DFT results

tetragonal MnFe6Co (space group P4/mmm) (P4/mmm ordering, 100% unlike pairs) was studied in r2SCAN+rVV10 (remark: doubtful: it includes the strain energy of another functional's geometry), where its energy per atom referenced to the P4/mmm-ordered phase with 0% unlike pairs equals 1.103 meV atom⁻¹.